DFT results

Calculations on a BN/MoS2 heterobilayer with r2SCAN+rVV10 with HSE06 band edges (remark: this method failed a lab check: barrier for holes) yield a hole barrier from the lower sheet into the upper of 0.464 eV. Calculations on tetragonal TlInSe2 (I4/mcm) with an estimate of the branch point (r2SCAN) yield a height of the branch point above the valence-band top of 0.57 eV. Calculations on P63/mmc Hf2S(10-10) on Cm B4C(010) with r2SCAN+rVV10 yield a shortest distance across of 1.87 Å and an interface dipole of -0.820 eV. With r2SCAN+rVV10, we obtain for Amm2 La4O4Se3(010) with a Fm-3m Cu(111) overlayer (remark: this method failed a lab check: work of separation) a work of separation of 1.37 J/m². With r2SCAN+rVV10 with HSE06 band edges, we obtain for the F-43m GaSb(111)A/P6322 BaAl2O4(0001) heterojunction a valence offset (film less substrate) of 4.37 eV and a conduction offset (film less substrate) of -0.646 eV. Calculations on P-62m SrAs(10-10) with a P3121 Te(10-10) overlayer with r2SCAN+rVV10 yield a work of separation of 0.944 J/m², a shortest distance across of 2.61 Å and an interface dipole of 1.59 eV. When Pd on CdSe is measured, the Schottky barrier for electrons is 0.42 eV (n-type). Calculations on Fm-3m Pd(111) on F-43m CdSe(110), fit 3 with r2SCAN+rVV10 with HSE06 band edges (remark: this method failed a lab check: a barrier's change between two metals on one substrate) yield an electron barrier of -0.187 eV and a hole barrier of 1.58 eV. With DFT (r2SCAN), we obtain for a CaSi2/Ge(110) stack an interface energy of 0.0930 J/m².